Relaxed structures from a DFT study of these cases:
- C on Si's site with added H near the interface of SiO2 on 4H-SiC(11-20)
- C on Si's site near the interface of SiO2 on 4H-SiC(11-20)

They can include metastable forms and reference structures, such as a clean host or a free molecule. Learned potentials proposed many of the starting structures, and made any amorphous part.

A periodic cell (C81H5O57Si105, charge +1), relaxed in r2SCAN:
248
Lattice="10.6618 0 0 0 10.0772 0 0.455 0.5969 26.1351" pbc="T T T"
C 8.105 2.111 0.514
Si 2.805 0.16 0.617
C 2.832 2.079 0.578
C 4.554 7.079 0.648
Si 6.346 7.624 0.646
C 6.418 9.52 0.6
Si 8.121 0.21 0.698
Si 4.574 5.189 0.709
C 10.054 7.218 0.726
C 1.088 9.512 0.747
Si 1.028 2.634 0.763
Si 6.332 2.723 0.76
C 0.938 4.529 0.771
C 6.339 4.594 0.805
Si 9.925 5.35 0.769
Si 1.179 7.667 0.873
Si 9.027 2.726 2.124
Si 5.453 0.148 2.152
Si 0.13 0.169 2.213
Si 3.705 2.667 2.179
C 3.691 4.551 2.236
C 7.274 7.106 2.208
Si 3.724 7.711 2.239
Si 9.052 7.768 2.217
C 3.679 9.615 2.193
C 9.017 9.656 2.218
C 5.469 2.035 2.255
C 0.128 2.053 2.259
C 9.033 4.617 2.258
Si 1.918 5.16 2.277
Si 7.254 5.221 2.294
C 1.988 7.031 2.361
Si 2.809 0.163 3.744
Si 8.135 0.19 3.746
C 2.805 2.056 3.744
C 8.144 2.083 3.716
Si 6.386 7.727 3.75
C 6.364 9.611 3.719
Si 1.022 2.676 3.789
Si 6.361 2.677 3.776
C 1.026 4.557 3.813
C 6.357 4.567 3.808
Si 4.586 5.195 3.775
Si 9.918 5.208 3.791
C 4.618 7.095 3.769
C 9.923 7.11 3.771
Si 1.043 7.715 3.81
C 1.035 9.605 3.758
Si 0.145 0.161 5.3
Si 5.475 0.16 5.277
C 0.143 2.052 5.328
C 5.477 2.053 5.319
Si 3.698 2.676 5.296
Si 9.03 2.685 5.282
C 3.699 4.567 5.321
C 9.03 4.572 5.323
Si 1.925 5.197 5.329
Si 7.254 5.2 5.325
C 1.932 7.092 5.34
C 7.263 7.097 5.299
Si 3.709 7.718 5.3
Si 9.034 7.727 5.299
C 3.699 9.607 5.296
C 9.025 9.618 5.292
Si 2.814 0.16 6.84
Si 8.142 0.162 6.828
C 8.143 2.056 6.836
Si 9.925 5.2 6.844
C 4.596 7.092 6.843
C 9.927 7.096 6.841
Si 6.37 7.718 6.826
C 1.036 9.608 6.849
C 6.365 9.606 6.829
C 2.815 2.055 6.857
Si 1.036 2.678 6.862
Si 6.364 2.674 6.854
C 1.038 4.566 6.87
C 6.366 4.563 6.869
Si 4.592 5.197 6.854
Si 1.042 7.72 6.856
C 5.479 2.048 8.408
C 0.152 2.056 8.417
Si 3.703 2.674 8.403
Si 9.035 2.674 8.375
C 3.708 4.564 8.408
C 9.038 4.562 8.384
Si 1.935 5.199 8.394
Si 7.263 5.194 8.387
C 1.934 7.093 8.394
C 7.262 7.088 8.365
Si 3.707 7.718 8.371
Si 9.039 7.716 8.366
C 3.7 9.606 8.393
C 9.033 9.604 8.373
Si 0.15 10.239 8.385
Si 5.477 10.233 8.372
C 8.146 2.044 9.922
C 6.364 4.544 9.948
C 1.061 4.568 9.944
Si 4.595 5.192 9.942
Si 9.945 5.191 9.894
C 4.599 7.09 9.91
C 9.941 7.084 9.902
Si 1.049 7.722 9.917
Si 6.376 7.712 9.886
C 1.038 9.612 9.934
C 6.363 9.602 9.919
Si 2.815 10.24 9.938
Si 8.144 10.227 9.903
C 2.823 2.055 9.97
Si 1.048 2.68 9.958
Si 6.364 2.656 9.95
Si 9.039 2.652 11.449
C 9.051 4.543 11.427
Si 7.301 5.183 11.421
C 7.295 7.053 11.39
Si 3.708 7.721 11.428
Si 9.061 7.717 11.42
C 9.042 9.597 11.436
C 5.482 2.05 11.528
C 10.821 2.07 11.529
Si 3.706 2.668 11.527
C 3.738 4.552 11.517
Si 1.949 5.208 11.476
C 1.94 7.104 11.462
C 3.692 9.614 11.5
Si 5.472 10.212 11.472
Si 10.817 10.252 11.469
Si 9.944 5.235 12.9
C 4.641 7.035 12.914
Si 6.4 7.625 12.904
C 8.12 1.978 12.969
C 1.047 4.613 13.029
C 9.964 7.101 12.965
Si 1.06 7.777 12.986
C 6.37 9.49 12.951
C 1.018 9.65 13.028
Si 8.11 10.159 12.959
C 2.83 2.085 13.109
Si 6.388 2.605 13.09
Si 1.04 2.711 13.099
Si 4.624 5.182 13.057
Si 2.814 10.263 13.072
C 6.496 4.579 13.177
C 7.5 5.29 14.053
C 7.33 6.768 14.325
Si 8.928 2.728 14.416
C 8.815 4.653 14.385
Si 3.772 7.668 14.37
Si 1.863 5.396 14.545
C 1.992 7.253 14.528
Si 8.999 7.633 14.479
C 3.765 9.492 14.544
C 8.96 9.484 14.464
Si 10.665 10.212 14.514
C 10.668 2.056 14.598
C 3.629 4.667 14.624
Si 5.598 9.915 14.599
C 5.823 1.727 14.749
Si 3.366 2.807 14.776
H 6.676 1.91 15.4
H 8.459 9.84 15.372
O 4.7 2.207 15.484
O 0.796 5.046 15.72
O 6.243 8.855 15.677
H 2.321 2.588 15.772
O 4.519 7.024 15.789
Si 9.864 5.338 15.879
O 9.636 6.947 15.857
O 3.093 9.447 15.864
O 0.569 9.537 15.885
O 8.42 2.362 15.953
O 10.936 2.404 16.012
Si 6.388 7.17 15.997
Si 1.755 8.441 15.994
Si 4.552 5.298 16.099
O 6.149 5.414 16.17
Si 9.64 2.807 16.958
O 9.489 4.431 17.164
O 1.588 7.6 17.351
O 3.947 4.837 17.503
O 7.048 7.322 17.483
O 9.679 2.089 18.357
Si 7.151 8.098 18.905
Si 4.39 4.34 18.996
Si 1.675 7.806 18.964
O 8.577 8.881 18.954
O 5.805 9.006 19.023
O 3.853 2.853 19.207
O 5.984 4.338 19.25
O 3.256 8.062 19.177
O 0.583 8.943 19.352
O 3.725 10.461 19.597
Si 4.388 9.026 19.805
Si 9.253 2.128 19.922
O 1.357 6.492 19.862
O 7.697 2.505 20.032
O 3.704 5.326 20.046
Si 9.78 9.218 20.007
Si 3.247 1.76 20.217
O 7.147 7.16 20.208
O 1.65 1.993 20.256
O 9.592 0.668 20.471
Si 6.783 3.731 20.539
O 10.101 3.196 20.774
Si 2.385 5.731 20.877
O 7.661 4.883 21.233
Si 0.936 2.972 21.332
O 1.649 4.42 21.445
O 9.681 8.395 21.383
O 4.59 8.628 21.357
Si 7.127 6.355 21.605
O 5.753 3.249 21.662
O 3.684 1.811 21.77
O 2.945 6.668 22.078
O 5.61 6.348 22.185
Si 4.379 7.386 22.38
Si 4.98 2.227 22.626
O 8.095 6.963 22.749
O 0.994 2.272 22.799
Si 8.957 8.332 22.822
O 5.889 0.948 22.953
O 7.952 9.554 23.132
Si 7.169 0.663 23.904
O 8.075 2.014 23.915
O 4.418 7.942 23.891
O 4.544 2.928 24.004
O 10.041 3.765 24.049
O 10.119 8.271 23.955
Si 0.854 3.117 24.17
O 2.222 4.005 24.337
O 7.59 4.552 24.425
Si 8.64 3.292 24.734
Si 3.645 3.665 25.108
Si 3.968 8.36 25.371
Si 10.306 8.974 25.392
O 6.467 10.475 25.369
O 4.316 5.096 25.526
Si 7.77 5.789 25.491
O 7.451 7.413 25.454
O 0.975 9.948 25.518
O 3.877 9.997 25.481
O 9.155 10.11 25.516
O 0.758 2.442 25.643
H 6.011 2.877 25.736
O 9.379 5.646 25.671
O 2.483 7.741 25.693
H 1.921 5.522 26.036

A periodic cell (C81H5O57Si105, net moment 1 μB), relaxed in r2SCAN:
248
Lattice="10.6618 0 0 0 10.0772 0 0.455 0.5969 26.1351" pbc="T T T"
C 8.098 2.112 0.516
Si 2.796 0.164 0.627
C 2.815 2.084 0.588
C 6.412 9.518 0.605
Si 8.113 0.21 0.704
Si 4.567 5.193 0.721
C 4.55 7.082 0.657
C 10.049 7.218 0.725
Si 6.341 7.623 0.658
Si 1.01 2.63 0.76
Si 6.324 2.722 0.764
C 0.927 4.527 0.776
C 6.331 4.594 0.811
Si 9.916 5.348 0.778
C 1.081 9.511 0.753
Si 1.176 7.666 0.874
Si 9.014 2.721 2.13
Si 5.443 0.143 2.156
Si 0.119 0.162 2.219
Si 3.692 2.664 2.185
C 3.681 4.547 2.24
C 7.268 7.1 2.216
Si 3.715 7.707 2.247
Si 9.044 7.762 2.223
C 3.669 9.611 2.196
C 9.007 9.649 2.221
C 0.113 2.046 2.254
C 5.456 2.031 2.253
C 9.022 4.612 2.262
Si 1.907 5.154 2.285
Si 7.244 5.215 2.304
C 1.978 7.025 2.362
Si 2.796 0.154 3.748
C 2.79 2.046 3.74
C 8.129 2.073 3.715
C 6.353 9.601 3.718
Si 8.123 0.179 3.752
Si 1.008 2.665 3.79
Si 6.347 2.667 3.779
C 1.013 4.547 3.815
C 6.345 4.558 3.811
Si 4.573 5.186 3.783
Si 9.906 5.198 3.801
C 4.607 7.085 3.771
C 9.912 7.1 3.774
Si 1.032 7.704 3.816
Si 6.376 7.717 3.759
C 1.023 9.595 3.759
Si 0.13 0.146 5.305
Si 5.461 0.145 5.28
C 0.126 2.037 5.323
C 5.461 2.038 5.311
Si 3.682 2.662 5.294
Si 9.014 2.671 5.288
C 3.684 4.552 5.32
C 9.015 4.558 5.327
Si 1.909 5.181 5.338
Si 7.239 5.186 5.335
C 1.918 7.077 5.342
C 7.25 7.082 5.303
Si 3.696 7.703 5.306
Si 9.021 7.712 5.309
C 3.684 9.592 5.291
C 9.01 9.603 5.293
C 2.794 2.034 6.838
C 8.125 2.038 6.833
C 4.58 7.072 6.839
C 9.91 7.077 6.847
Si 6.355 7.698 6.837
C 1.018 9.587 6.848
C 6.349 9.587 6.824
Si 2.796 10.216 6.838
Si 8.125 10.22 6.835
Si 1.016 2.658 6.865
Si 6.347 2.657 6.851
C 1.02 4.546 6.873
C 6.35 4.547 6.87
Si 4.575 5.177 6.86
Si 9.906 5.18 6.86
Si 1.025 7.698 6.866
C 5.46 2.027 8.388
C 10.79 2.031 8.41
Si 3.683 2.651 8.382
Si 9.014 2.653 8.383
C 3.687 4.539 8.401
C 9.018 4.542 8.392
Si 1.912 5.171 8.409
Si 7.241 5.172 8.405
C 1.914 7.068 8.399
C 7.245 7.067 8.371
Si 3.69 7.69 8.374
Si 9.021 7.692 8.382
C 3.681 9.579 8.378
C 9.013 9.581 8.374
Si 5.458 10.21 8.37
Si 10.79 10.214 8.391
C 2.791 2.019 9.918
C 8.124 2.02 9.92
Si 6.346 2.643 9.932
Si 4.576 5.162 9.944
Si 9.912 5.164 9.925
C 4.583 7.055 9.898
C 9.918 7.059 9.914
Si 1.025 7.688 9.933
Si 6.36 7.682 9.903
C 1.012 9.58 9.933
C 6.343 9.574 9.906
Si 2.79 10.202 9.925
Si 8.122 10.203 9.911
Si 1.017 2.648 9.963
C 1.029 4.535 9.952
C 6.35 4.529 9.953
C 9.021 4.521 11.448
C 7.279 7.039 11.414
Si 3.69 7.665 11.424
Si 9.042 7.684 11.448
C 9.009 9.57 11.444
Si 5.445 10.191 11.45
C 5.455 2.027 11.473
C 10.785 2.033 11.528
Si 3.687 2.644 11.461
Si 9.005 2.635 11.466
C 3.697 4.517 11.498
Si 1.911 5.162 11.5
Si 7.253 5.155 11.485
C 1.915 7.058 11.468
C 3.673 9.554 11.462
Si 10.784 10.212 11.478
C 2.691 1.947 12.86
C 4.624 6.981 12.886
Si 6.374 7.613 12.925
C 6.322 9.498 12.949
C 8.075 1.973 12.979
Si 6.335 2.632 13.032
Si 9.871 5.179 12.981
C 9.936 7.056 12.994
Si 1.049 7.694 13.019
C 0.98 9.571 13.022
Si 8.075 10.15 12.973
Si 2.762 10.175 13.013
Si 1.012 2.688 13.12
C 1.024 4.574 13.067
C 6.43 4.578 13.13
Si 4.589 5.116 13.058
Si 8.881 2.713 14.447
C 7.211 5.229 14.415
C 7.237 6.869 14.447
Si 3.828 7.6 14.382
C 5.524 1.859 14.521
C 8.78 4.624 14.459
Si 8.968 7.587 14.506
C 3.723 9.442 14.492
C 8.941 9.453 14.467
Si 5.475 10.089 14.506
Si 10.648 10.162 14.513
C 10.645 2.01 14.603
Si 1.912 5.279 14.609
C 2.039 7.158 14.551
C 3.689 4.554 14.659
Si 3.982 2.696 15.183
H 6.202 2.123 15.343
H 8.45 9.843 15.366
H 2.789 1.879 15.457
O 6.498 4.846 15.619
O 4.769 7.105 15.695
O 6.227 9.284 15.744
O 0.798 4.992 15.766
O 3.092 9.4 15.829
Si 9.85 5.267 15.907
O 9.627 6.888 15.875
Si 6.327 7.652 15.932
O 0.569 9.455 15.864
O 8.389 2.271 15.974
O 0.28 2.355 16.017
Si 1.771 8.37 15.973
Si 4.903 4.763 16.139
O 4.663 3.191 16.602
Si 9.623 2.741 16.955
O 9.498 4.36 17.215
O 6.964 7.387 17.405
O 1.639 7.584 17.368
O 4.591 5.407 17.605
O 9.65 2.012 18.358
Si 7.133 8.094 18.877
O 8.534 8.92 18.947
Si 4.59 4.604 19.023
Si 1.673 7.895 18.956
O 5.81 9 19.046
O 3.83 3.193 19.213
O 3.177 8.383 19.215
O 0.516 8.973 19.287
O 6.132 4.378 19.421
O 4.042 0.653 19.582
Si 4.416 9.193 19.829
Si 9.316 2.132 19.933
O 1.429 6.59 19.887
O 3.85 5.597 20.047
Si 9.75 9.242 19.989
O 7.195 7.106 20.145
O 1.757 2.017 20.207
Si 3.374 1.976 20.156
O 7.777 2.512 20.17
O 9.632 0.679 20.516
O 10.213 3.232 20.698
Si 6.91 3.756 20.69
Si 2.48 5.827 20.865
Si 1.043 3.018 21.267
O 1.791 4.455 21.356
O 7.782 4.93 21.352
O 9.674 8.402 21.36
O 4.576 8.738 21.376
Si 7.169 6.398 21.599
O 3.742 2.017 21.733
O 5.902 3.319 21.846
O 2.973 6.734 22.122
O 5.643 6.438 22.154
Si 4.408 7.467 22.376
Si 5.014 2.279 22.671
O 1.042 2.344 22.752
O 8.089 7.035 22.764
Si 8.972 8.381 22.811
O 5.857 0.945 22.972
O 7.971 9.606 23.116
Si 7.154 0.676 23.906
O 8.048 2.033 23.925
O 4.462 7.985 23.904
O 10.134 8.309 23.942
O 10.032 3.758 24.034
O 4.533 2.908 24.065
Si 0.86 3.141 24.146
O 2.219 4.039 24.341
O 7.585 4.563 24.431
Si 8.634 3.301 24.739
Si 3.627 3.679 25.131
Si 3.974 8.373 25.379
Si 10.303 8.982 25.395
O 6.463 10.464 25.372
O 4.306 5.107 25.537
Si 7.764 5.793 25.501
O 7.451 7.416 25.466
O 0.972 9.953 25.523
O 3.873 10.009 25.491
O 9.151 10.116 25.521
O 0.764 2.45 25.616
H 6.008 2.878 25.738
O 9.375 5.641 25.675
O 2.487 7.75 25.69
H 1.908 5.524 26.042

A periodic cell (C81H5O57Si105, net moment 1 μB), relaxed in r2SCAN:
248
Lattice="10.6618 0 0 0 10.0772 0 0.455 0.5969 26.1351" pbc="T T T"
C 8.102 2.112 0.514
Si 2.803 0.16 0.621
C 2.826 2.079 0.582
Si 6.345 7.624 0.649
C 6.417 9.52 0.601
Si 8.12 0.21 0.699
Si 4.572 5.189 0.712
C 4.554 7.079 0.653
C 10.054 7.218 0.725
C 1.087 9.51 0.746
Si 1.022 2.631 0.763
Si 6.33 2.723 0.76
C 0.935 4.528 0.77
C 6.337 4.595 0.806
Si 9.922 5.35 0.771
Si 1.178 7.666 0.874
Si 9.025 2.724 2.125
Si 5.452 0.146 2.152
Si 0.129 0.166 2.214
Si 3.702 2.665 2.181
C 3.69 4.548 2.236
C 7.276 7.104 2.207
Si 3.723 7.708 2.242
Si 9.052 7.766 2.218
C 3.678 9.613 2.192
C 9.017 9.653 2.216
C 5.466 2.034 2.251
C 0.125 2.05 2.257
C 9.032 4.615 2.257
Si 1.916 5.158 2.279
Si 7.253 5.219 2.295
C 1.987 7.028 2.359
Si 2.808 0.159 3.744
Si 8.135 0.186 3.746
C 2.803 2.052 3.74
C 8.142 2.079 3.711
C 6.364 9.607 3.714
Si 1.021 2.671 3.789
Si 6.359 2.673 3.773
C 1.026 4.553 3.811
C 6.358 4.563 3.805
Si 4.586 5.191 3.777
Si 9.919 5.204 3.793
C 4.619 7.091 3.767
C 9.924 7.106 3.768
Si 1.044 7.71 3.812
Si 6.387 7.723 3.75
C 1.035 9.6 3.755
Si 0.145 0.155 5.3
Si 5.475 0.154 5.274
C 0.142 2.046 5.323
C 5.476 2.047 5.308
Si 3.697 2.67 5.293
Si 9.03 2.68 5.281
C 3.701 4.561 5.318
C 9.031 4.567 5.32
Si 1.926 5.19 5.332
Si 7.255 5.195 5.326
C 1.933 7.086 5.337
C 7.265 7.091 5.294
Si 3.71 7.711 5.301
Si 9.036 7.721 5.301
C 3.699 9.601 5.288
C 9.025 9.612 5.287
C 2.813 2.047 6.842
C 8.143 2.049 6.827
Si 6.365 2.668 6.846
Si 9.928 5.193 6.847
C 4.598 7.084 6.836
C 9.929 7.088 6.837
Si 6.372 7.711 6.825
C 1.036 9.599 6.843
C 6.365 9.599 6.819
Si 2.814 10.229 6.836
Si 8.143 10.232 6.827
Si 1.036 2.669 6.861
C 1.041 4.558 6.868
C 6.369 4.557 6.863
Si 4.595 5.189 6.857
Si 1.044 7.711 6.859
C 0.152 2.046 8.408
C 5.479 2.041 8.385
Si 3.702 2.664 8.391
Si 9.037 2.666 8.372
C 3.713 4.554 8.405
C 9.043 4.555 8.38
Si 1.939 5.187 8.401
Si 7.267 5.188 8.388
C 1.936 7.083 8.39
C 7.266 7.081 8.357
Si 3.71 7.706 8.371
Si 9.042 7.707 8.368
C 3.7 9.595 8.378
C 9.033 9.595 8.365
Si 0.149 10.228 8.386
Si 5.477 10.225 8.365
C 2.819 2.04 9.937
C 8.147 2.036 9.909
Si 6.367 2.652 9.927
C 6.376 4.54 9.94
C 1.067 4.553 9.947
Si 9.952 5.181 9.9
C 4.603 7.075 9.899
C 9.943 7.074 9.899
Si 1.052 7.706 9.924
Si 6.377 7.704 9.884
C 1.035 9.597 9.927
C 6.362 9.594 9.901
Si 2.814 10.223 9.928
Si 8.142 10.218 9.9
Si 1.047 2.665 9.958
Si 4.602 5.18 9.951
Si 9.043 2.644 11.443
C 9.064 4.537 11.427
Si 7.308 5.185 11.427
C 7.296 7.056 11.384
Si 3.714 7.694 11.429
Si 9.064 7.705 11.428
C 9.033 9.586 11.429
C 5.482 2.048 11.473
C 10.817 2.051 11.522
Si 3.698 2.651 11.495
C 3.75 4.536 11.523
Si 1.963 5.186 11.493
C 1.943 7.081 11.459
C 3.691 9.588 11.472
Si 5.467 10.209 11.457
Si 10.809 10.23 11.471
Si 9.967 5.217 12.915
C 4.639 7.01 12.903
Si 6.388 7.631 12.908
C 6.346 9.508 12.944
C 2.801 2.037 13.031
C 8.112 1.975 12.95
Si 6.387 2.621 13.038
C 9.97 7.083 12.968
Si 1.077 7.728 13.008
C 1.008 9.608 13.018
Si 2.792 10.229 13.032
Si 8.091 10.153 12.956
Si 1.053 2.69 13.101
C 1.079 4.586 13.052
Si 4.644 5.153 13.1
C 6.517 4.587 13.155
C 7.505 5.312 14.055
C 7.327 6.785 14.315
C 5.424 1.808 14.397
Si 8.907 2.718 14.403
C 8.823 4.65 14.381
Si 3.81 7.645 14.393
C 8.953 9.474 14.449
C 2.028 7.177 14.537
Si 8.991 7.622 14.485
C 3.72 9.476 14.497
Si 10.66 10.179 14.507
C 10.655 2.03 14.592
Si 3.726 2.574 14.603
Si 1.955 5.299 14.609
Si 5.525 9.999 14.582
C 3.737 4.506 14.689
H 8.437 9.826 15.35
O 0.813 4.999 15.739
O 4.598 7.162 15.737
O 6.269 9.015 15.657
H 2.977 2.055 15.762
O 3.047 9.447 15.817
O 8.361 2.357 15.936
Si 9.882 5.318 15.869
O 9.647 6.925 15.852
O 0.544 9.463 15.864
O 10.927 2.375 16.012
Si 6.264 7.242 15.991
Si 1.76 8.39 15.976
O 6.224 5.498 16.192
Si 4.844 4.677 16.256
H 6.297 2.949 16.492
O 5.352 3.129 16.576
Si 9.613 2.785 16.933
O 9.479 4.408 17.152
O 1.585 7.596 17.364
O 6.98 7.442 17.466
O 3.97 4.997 17.597
O 9.62 2.076 18.342
Si 7.121 8.154 18.898
Si 4.375 4.403 19.046
Si 1.672 7.822 18.965
O 8.559 8.922 18.967
O 5.796 9.084 19.093
O 3.868 2.897 19.248
O 3.249 8.083 19.204
O 5.97 4.402 19.328
O 0.577 8.963 19.351
O 3.671 10.492 19.615
Si 4.36 9.069 19.829
Si 9.227 2.14 19.912
O 1.344 6.526 19.89
Si 9.775 9.242 20.002
O 7.674 2.524 20.054
Si 3.235 1.806 20.228
O 3.679 5.324 20.153
O 7.138 7.183 20.189
O 1.641 2.062 20.26
O 9.593 0.693 20.482
Si 6.779 3.758 20.578
O 10.073 3.222 20.756
Si 2.347 5.767 20.926
Si 0.901 3.016 21.335
O 7.664 4.91 21.267
O 9.684 8.417 21.382
O 4.547 8.673 21.388
O 1.574 4.477 21.505
Si 7.112 6.388 21.587
O 5.771 3.265 21.72
O 3.673 1.837 21.785
O 2.911 6.709 22.128
O 5.593 6.383 22.168
Si 4.359 7.413 22.387
Si 4.973 2.23 22.641
O 8.074 6.996 22.742
O 0.966 2.286 22.793
Si 8.954 8.349 22.814
O 5.875 0.943 22.962
O 7.959 9.576 23.132
Si 7.161 0.671 23.904
O 8.064 2.024 23.918
O 4.436 7.948 23.907
O 4.539 2.91 24.03
O 10.112 8.274 23.954
O 10.035 3.776 24.06
Si 0.847 3.123 24.168
O 2.219 4.004 24.34
O 7.585 4.558 24.427
Si 8.633 3.298 24.737
Si 3.638 3.664 25.117
Si 3.97 8.363 25.378
Si 10.304 8.974 25.39
O 6.467 10.476 25.372
O 4.311 5.096 25.53
Si 7.766 5.793 25.492
O 7.447 7.416 25.455
O 0.976 9.945 25.516
O 3.876 10 25.485
O 9.157 10.113 25.518
O 0.755 2.442 25.64
H 6.012 2.881 25.734
O 9.374 5.652 25.674
O 2.485 7.742 25.694
H 1.919 5.521 26.035

A periodic cell (C81H5O57Si105, charge -1), relaxed in r2SCAN:
248
Lattice="10.6618 0 0 0 10.0772 0 0.455 0.5969 26.1351" pbc="T T T"
C 8.092 2.117 0.523
Si 2.793 0.16 0.614
C 2.815 2.084 0.584
C 4.537 7.083 0.647
C 6.404 9.524 0.608
Si 8.106 0.217 0.709
Si 4.561 5.194 0.715
C 10.039 7.227 0.74
Si 6.329 7.629 0.653
Si 1.01 2.639 0.76
Si 6.32 2.73 0.766
C 0.923 4.537 0.781
C 6.328 4.602 0.813
Si 9.91 5.358 0.782
C 1.074 9.519 0.754
Si 1.163 7.675 0.884
Si 9.011 2.735 2.134
Si 0.115 0.179 2.222
Si 5.438 0.157 2.159
Si 3.687 2.675 2.184
C 3.676 4.56 2.242
C 7.257 7.115 2.218
Si 3.709 7.719 2.242
Si 9.035 7.778 2.23
C 3.664 9.624 2.194
C 9.001 9.665 2.229
C 5.453 2.046 2.26
C 0.111 2.063 2.261
C 9.017 4.627 2.269
Si 1.902 5.17 2.289
Si 7.238 5.231 2.306
C 1.972 7.041 2.371
Si 2.792 0.175 3.749
C 2.787 2.068 3.747
C 8.126 2.096 3.724
C 6.347 9.624 3.726
Si 8.119 0.203 3.76
Si 1.004 2.688 3.797
Si 6.342 2.69 3.785
C 1.009 4.57 3.822
C 6.341 4.581 3.817
Si 4.568 5.207 3.786
Si 9.9 5.221 3.807
C 4.601 7.108 3.773
C 9.905 7.123 3.783
Si 1.027 7.727 3.824
Si 6.369 7.74 3.763
C 1.018 9.618 3.765
Si 0.127 0.177 5.314
Si 5.457 0.176 5.289
C 0.123 2.068 5.333
C 5.457 2.07 5.322
Si 3.678 2.692 5.304
Si 9.01 2.702 5.298
C 3.68 4.583 5.327
C 9.011 4.589 5.335
Si 1.905 5.211 5.346
Si 7.234 5.217 5.342
C 7.244 7.114 5.31
Si 3.691 7.733 5.311
Si 9.016 7.742 5.318
C 3.68 9.623 5.297
C 9.006 9.634 5.303
C 1.913 7.108 5.35
Si 2.793 0.178 6.849
Si 8.122 0.182 6.847
C 8.122 2.077 6.845
C 4.576 7.111 6.846
Si 6.352 7.737 6.846
C 6.345 9.626 6.835
C 2.792 2.074 6.853
Si 1.013 2.696 6.877
Si 6.343 2.696 6.866
C 1.017 4.585 6.882
C 6.347 4.586 6.879
Si 4.571 5.215 6.871
Si 9.903 5.219 6.87
C 9.906 7.116 6.855
Si 1.022 7.737 6.876
C 1.014 9.626 6.857
C 5.457 2.075 8.406
C 10.789 2.078 8.423
Si 3.678 2.697 8.407
Si 9.011 2.7 8.398
C 3.686 4.586 8.414
C 9.016 4.588 8.401
Si 1.911 5.218 8.422
Si 7.238 5.218 8.417
C 1.912 7.115 8.406
C 7.242 7.114 8.38
Si 3.688 7.737 8.385
Si 9.018 7.739 8.393
C 3.679 9.627 8.39
C 9.01 9.628 8.385
Si 5.456 10.258 8.387
Si 10.788 10.26 8.404
C 2.79 2.076 9.949
C 8.123 2.075 9.935
Si 9.914 5.218 9.937
C 4.581 7.112 9.907
C 9.917 7.113 9.922
Si 1.025 7.742 9.944
Si 6.359 7.739 9.918
C 1.011 9.634 9.943
C 6.341 9.631 9.923
Si 2.789 10.26 9.942
Si 8.121 10.258 9.928
Si 1.016 2.703 9.98
Si 6.342 2.698 9.958
C 1.03 4.59 9.963
C 6.35 4.585 9.963
Si 4.574 5.215 9.964
C 7.28 7.107 11.424
Si 3.69 7.734 11.437
C 5.453 2.093 11.502
C 10.792 2.094 11.546
Si 3.671 2.695 11.508
Si 9.01 2.695 11.483
C 3.7 4.577 11.517
C 9.027 4.582 11.457
Si 1.917 5.223 11.517
Si 7.258 5.219 11.497
C 1.917 7.12 11.473
Si 9.045 7.745 11.462
C 3.67 9.63 11.481
C 9.01 9.631 11.457
Si 5.444 10.26 11.475
Si 10.785 10.274 11.494
C 4.627 7.052 12.888
Si 6.376 7.688 12.944
C 8.075 2.038 12.993
C 2.792 2.085 13.05
Si 9.887 5.241 12.993
C 9.946 7.121 13
Si 1.06 7.764 13.029
C 0.991 9.647 13.033
C 6.316 9.58 12.978
Si 8.074 10.217 12.992
Si 2.768 10.276 13.042
Si 1.034 2.74 13.131
Si 6.339 2.707 13.073
C 1.039 4.634 13.08
C 6.441 4.649 13.127
Si 4.602 5.188 13.082
C 7.214 5.293 14.418
C 7.244 6.94 14.45
Si 3.836 7.693 14.382
Si 8.887 2.778 14.458
C 8.797 4.688 14.458
C 2.052 7.225 14.546
Si 8.972 7.649 14.515
C 3.724 9.527 14.5
C 8.947 9.516 14.476
Si 10.652 10.226 14.53
C 5.458 1.981 14.56
C 10.648 2.072 14.615
Si 3.686 2.656 14.633
Si 1.937 5.347 14.635
Si 5.473 10.189 14.557
C 3.716 4.579 14.689
H 8.454 9.901 15.375
H 5.948 2.321 15.481
O 6.515 4.891 15.587
O 4.779 7.24 15.663
H 2.91 2.114 15.759
O 0.807 5.056 15.775
O 6.255 9.372 15.767
O 3.079 9.472 15.834
Si 9.859 5.326 15.915
O 9.635 6.946 15.877
Si 6.326 7.727 15.937
O 0.563 9.5 15.874
O 8.377 2.336 15.971
O 10.927 2.418 16.034
Si 1.779 8.427 15.978
Si 4.938 4.733 16.189
Si 9.6 2.8 16.969
O 4.949 3.38 17.087
O 9.497 4.422 17.22
O 1.646 7.6 17.339
O 6.99 7.418 17.385
O 4.521 5.598 17.52
O 9.6 2.06 18.363
Si 4.625 4.287 18.631
Si 1.744 7.754 18.946
Si 7.173 8.058 18.883
O 8.608 8.827 18.947
O 5.871 8.989 19.082
O 3.758 2.984 19.194
O 3.271 8.168 19.21
O 6.147 4.196 19.274
O 0.605 8.836 19.362
O 3.939 0.475 19.602
O 1.502 6.389 19.773
Si 4.444 9.065 19.832
O 3.924 5.282 19.863
Si 9.299 2.082 19.951
Si 9.819 9.165 19.991
O 7.211 7.056 20.142
Si 3.316 1.825 20.161
O 1.694 1.843 20.259
O 7.76 2.389 20.257
O 9.689 0.617 20.456
Si 6.843 3.673 20.606
O 10.198 3.165 20.736
Si 2.616 5.605 20.693
Si 1.038 2.92 21.272
O 1.838 4.317 21.314
O 7.738 4.838 21.288
O 9.691 8.376 21.39
O 4.623 8.639 21.386
Si 7.183 6.314 21.577
O 3.71 1.866 21.745
O 5.821 3.285 21.782
O 3.055 6.555 21.965
O 5.686 6.36 22.194
Si 4.413 7.347 22.342
Si 4.98 2.238 22.636
O 8.121 6.954 22.744
O 1.025 2.294 22.789
Si 8.962 8.327 22.817
O 5.866 0.935 22.974
O 7.952 9.547 23.145
Si 7.153 0.655 23.902
O 8.063 2.005 23.934
O 4.37 7.888 23.879
O 4.514 2.889 24.039
O 10.028 3.762 24.047
O 10.114 8.277 23.968
Si 0.852 3.131 24.149
O 2.206 4.036 24.351
O 7.58 4.55 24.44
Si 8.631 3.289 24.734
Si 3.626 3.67 25.111
Si 3.947 8.345 25.351
Si 10.293 8.979 25.4
O 6.454 10.469 25.377
O 4.309 5.095 25.535
Si 7.76 5.792 25.496
O 7.44 7.417 25.464
O 0.962 9.952 25.526
O 3.855 9.985 25.478
O 9.145 10.115 25.532
O 0.753 2.454 25.631
H 6.002 2.882 25.742
O 9.369 5.653 25.68
O 2.461 7.74 25.705
H 1.904 5.531 26.046
